LAK on r²SCAN geometries gives an O atom (bonded to 1 In and 2 Ga at 1.83 to 2.19 Å) in a-InGaZnO4 (low density, 4.75 g/cc) (pristine structure from quench run 4) (remark: such values missed their lab check; a learned potential made the glass) a nuclear quadrupole coupling constant C_Q of ¹⁷O of -4.99 MHz. HSE06 on r²SCAN geometries gives an O atom (bonded to 3 Ga; 2.94 Å from the defect) at an O vacancy (charge 0; the missing O was bonded to 3 Ga; nearest metals Ga at 1.4 Å, Ga at 1.6 Å, Ga at 2.3 Å, Ga at 3.4 Å and Zn at 3.4 Å) in amorphous Ga-Zn oxide (Ga:Zn = 2:1) (remark: such values missed their lab check; a learned potential made the glass) a nuclear quadrupole coupling constant C_Q of ¹⁷O of 6.52 MHz. HSE06 on r²SCAN geometries predicts that an O atom (bonded to 2 In and 2 Ga; 3.57 Å from the defect) at interstitial H (charge +1; as a hydroxyl; nearest metals Ga at 2.4 Å, In at 2.6 Å, In at 2.7 Å, In at 3.0 Å and Ga at 3.3 Å) in amorphous In-Ga-Zn-O (In:Ga:Zn = 2:2:1) (remark: such values missed their lab check; a learned potential made the glass; includes a lasting rearrangement of the glass) has a nuclear quadrupole coupling constant C_Q of ¹⁷O of 3.27 MHz. LAK on r²SCAN geometries gives an O atom (neighbours In at 2.03 Å (which has 4 O), In at 2.09 Å (5 O), In at 2.17 Å (5 O); 3.52 Å from the defect) at interstitial H (charge -1; as H on metal; nearest metals In at 1.8 Å, In at 2.0 Å, In at 3.1 Å, In at 3.4 Å and In at 3.4 Å) in amorphous In2O3 (a-In2O3) (remark: such values missed their lab check; a learned potential made the glass; usually not the lowest form at this charge; includes a lasting rearrangement of the glass) a nuclear quadrupole coupling constant C_Q of ¹⁷O of 4.36 MHz and a η (EFG) of 0.22.